First-principles data

A Zn atom (bonded to 4 O; to 5 O without the defect; 2.33 Å from the defect) at an O vacancy holding one H (charge -1; as H on metal; the missing O was bonded to 2 In and 2 Zn; nearest metals Zn at 2.1 Å, In at 2.2 Å, In at 2.3 Å, Zn at 2.3 Å and Ga at 3.4 Å) in amorphous InGaZnO4 with a low mass density of 5.24 g cm⁻³ was studied in DFT-r2SCAN (remark: such values missed their lab check; a learned potential made the glass; it may ionize in a larger cell; metals trap two of the electrons, and in HSE06 such forms are almost never as stable as charge +1), where its QCC C_Q for Zn-67 equals -28.3 MHz and its quadrupolar asymmetry parameter η_Q equals 0.80.